HSE06 on r2SCAN geometries predicts that an In atom (neighbours O at 2.14, 2.16, 2.19, 2.22, 2.23 and 2.36 Å; nearest metal Ga at 3.00 Å; 4.99 Å from the defect) at an O vacancy (charge +1; the missing O was bonded to 1 In and 2 Zn; nearest metals Zn at 2.1 Å, Zn at 2.2 Å, In at 2.2 Å, Zn at 3.5 Å and In at 5.0 Å) in low-density a-InGaZnO4 (ρ = 5.24 g/cm³) (remark: not checked against measurements; a learned potential made the glass; this method's Ga and In couplings were 30 to 70% too small in two measured radicals; the isotropic part lacks core polarization; this form is never the stable one in HSE06) has a ¹¹⁵In Fermi contact hyperfine coupling of 286 MHz, a smallest-magnitude principal value of the ¹¹⁵In hyperfine tensor of 281 MHz, a principal hyperfine parameter A_ii of ¹¹⁵In (second largest in magnitude) of 281 MHz and a ¹¹⁵In hyperfine coupling tensor principal component (largest in magnitude) of 296 MHz.